Computed values

According to PET-MAD-S 1.6 (machine-learned potential), In substituting for Si in Zr3GeSi (C2/m) (1 in 6) has an energy of substitution of 1.74 eV.

According to TM, the (100) surface of AgPd2Sr2 (P4/mbm, #127) (14.8 Å film) (remark: doubtful: it includes the strain energy of another functional's geometry) has an E_surf of 0.92 J/m².

At the r2SCAN meta-GGA level, the (100) surface of ZnPdPtSc (I-4m2, #119) (4.1 Å film) shows an E_surf of 1.48 J/m².

According to r²SCAN+D3(BJ)-ATM, the (11-20) surface of Zn3BeS2Se2 (R3m, #160) (3.8 Å film) has an ionization potential of 6.35 eV.

At the r2SCAN meta-GGA level, the (10-11) surface of SnCu2P2 (P-3m1, #164) (8.8 Å film) shows an average DOS within approximately ±0.2 eV of the Fermi level of 0.422 states/eV per atom.

According to GW (G0W0 from r²SCAN), the (100) surface of RuPS (P21/c, #14) (5.3 Å film) has a calculated band gap of 0.46 eV.

According to HSE06 hybrid DFT, a (100) film of InAl2P2As (about 8 Å thick (on the ordered crystal's own axes), with N for the outermost As) has a CBM depth below vacuum of 4.52 eV.

According to HSE06 hybrid DFT, the (010) surface of ordered Hf0.5Zr0.5Ge (Pmc21, #26) (5.3 Å film) has an average DOS within approximately ±0.2 eV of the Fermi level of 0.842 states/eV per atom.

According to r²SCAN+SOC, a neutral lead vacancy (next to 1 S and 3 Te) in Cd5Pb3S6Te2 (Cm, #8) (32-atom cell, from the pure elements) (remark: doubtful: it includes the strain energy of another functional's geometry) has an E_f of 1.26 eV.

According to DFT (PBEsol), SnGeSi10 (Pmm2, #25) has a calculated E_gap (HOMO-LUMO) of 0.146 eV.

According to DFT (PBEsol), a neutral oxygen vacancy (site 2 of 3) in potassium tantalate (C2/m, #12) (30-atom cell, from the pure elements) has an E_f of 6.68 eV.

According to HSE06 hybrid DFT, lutetium substituting for yttrium (14-fold site) in In2PdY6 (P-62m, #189) (1 in 18) has an energy of substitution of -0.02 eV.

At the PET-MAD-S 1.6 (machine-learned potential) level, Zn2Au3AgMg2Sr2 (C2, #5) shows a Voigt–Reuss–Hill shear modulus of 17.48 GPa, a VRH-averaged elastic modulus E of 47.51 GPa, a frequency of the highest optical mode at Γ in the computed cell of 226.7 cm^-1, an excess enthalpy over a mechanical mixture of Imm2 SrMgAg2Zn and Imm2 SrMgAu2Zn of -14.92 meV atom⁻¹, a Hill-averaged Poisson ratio of 0.359 and a longitudinal sound velocity v_l (polycrystalline) of 3.184 km s⁻¹.

At the r²SCAN+D3(BJ)-ATM level, silver substituting for titanium in h-Al2Ti (8.33% Ag) shows an average DOS within approximately ±0.4 eV of the Fermi level of 0.446 states/eV per atom.

At the DFT (PBEsol) level, Se substituting for S in Ti5As2S (Pbam) (1 in 4) shows an average DOS within approximately ±0.4 eV of the Fermi level of 0.768 states/eV per atom.

According to DFT-LDA, niobium substituting for antimony in SnSb2Te4 (R-3m, #166) (1 in 8) (remark: doubtful: it includes the strain energy of another functional's geometry) has an energy of substitution of 0.42 eV.

According to r2SCAN meta-GGA, Nb substituting for Zr (11-fold site) in Hf2Zr7 (P-62m) (1 in 21) has a lattice parameter a of 8.720 Å, a unit-cell parameter c of 3.129 Å, an average of the 11 shortest interatomic distances from the doping site of 3.118 Å and a change in cell volume per atom of -0.914 %.

According to DFT (PBEsol), VNbZrGe6 (P2, #3) has a volume of 15.9 Å³/atom.

According to optB88-vdW, the (110) surface of InCuAgHf (F-43m, #216) (9.2 Å film) (remark: doubtful: it includes the strain energy of another functional's geometry) has an E_surf of 1.32 J/m².

At the PBEsol+DMFT level, beryllium substituting for nickel (site 1 of 2) in α-nickel molybdate (1 in 4) shows a largest local d moment surviving at long times in the paramagnet of 1.831 μ_B and a largest unscreened (instantaneous) d-shell local moment of 1.886 μ_B.

At the r2SCAN meta-GGA level, antimony substituting for bismuth in BiNiLa (P63/mmc, #194) (1 in 12) shows an average DOS within approximately ±0.4 eV of the Fermi level of 0.482 states/eV per atom.

According to optB88-vdW, TaNb2WS8 (R3m) has an average DOS within approximately ±0.4 eV of the Fermi level of 0.533 states/eV per atom.

At the DFT (PBEsol) level, Zn4Pt5Sc (P4/mmm, #123) shows a B_0 of 193 GPa.

According to AM05, the (11-20) surface of AuMg2Ba (R3m, #160) (7.2 Å film) has a work function of 1.61 eV.